First-principles data

When a sheet of GeBiSbTe4 [C2/m] (1 layer) is calculated with r2SCAN+rVV10, the conduction-band effective mass is 0.11 m₀.
We ran r2SCAN on ordered Cs₁.₅K₀.₅H₂SSe [P1, triclinic] and found that its conduction-band effective mass is 0.40 m₀.
When Ba₂InGaO₅ [Cm, monoclinic] is calculated with HSE06, the conduction-band effective mass is 0.34 m₀.
We ran r2SCAN on Ba5SrO6 [C2/m] (remark: doubtful) and found that its conduction-band effective mass is 0.51 m₀.
We ran r2SCAN on ordered RbCl₀.₈I₀.₂ [I4/mmm, tetragonal] and found that its conduction-band effective mass is 0.43 m₀.
When CaTlBr3 [P21/m] is calculated with TASK (remark: doubtful), the conduction-band effective mass is 0.84 m₀.
When K₂NaI₃ [Immm, orthorhombic] is calculated with r2SCAN, the conduction-band effective mass is 0.33 m₀.
We ran BLYP+D3(BJ) on Ca8BiSbTe4Br2 [C222] and found that its conduction-band effective mass is 0.36 m₀.
We ran r2SCAN+D3(BJ) on ordered Si₀.₂₅Ge₀.₇₅S₂ [P1, triclinic] and found that its conduction-band effective mass is 0.86 m₀.
We ran PBEsol on Cs₂PbSn₂Te₄ [C2/m, monoclinic] (remark: doubtful) and found that its conduction-band effective mass is 0.26 m₀.
We ran PBEsol on Th₂NBiO [I4̄m2, tetragonal] and found that its conduction-band effective mass is 0.29 m₀.
We ran r2SCAN on SrFeO₆I [P312, trigonal] (remark: not the ground state) and found that its conduction-band effective mass is 1.11 m₀.